Simulation summary

180° domain wall on the (100) plane of Pca2_1 ZrO2, tetragonal mode keeps its sign, polar-layer registry maintained, lattice strain of 0% in a and -3% in b, normal to the polar direction; r²SCAN+rVV10; ⟨d(Zr)⟩ in the domain interior: 2.149 angstrom; average length of the bonds formed by Zr at the domain boundary: 2.143 angstrom; mean bond length of Zr at the moving wall's transition state: 2.151 angstrom